First-principles data

compound & system & method & remark & trap level E_t(+2/+1) referenced to E_V of orthorhombic HfO2 [eV] & trap level E_t(+1/0) referenced to E_V of orthorhombic HfO2 [eV] & trap level E_t(0/-2) referenced to E_V of orthorhombic HfO2 [eV] \\
\hline
an O vacancy near the interface of orthorhombic HfO2(100) on amorphous SiO2 & 3.0 Å into the orthorhombic HfO2 from interface 1, at a site bonded to 4 Hf & DFT-r2SCAN & one site in one model; the same calculation in HSE06 missed its lab check & 3.27 & 3.41 & 4.52 \\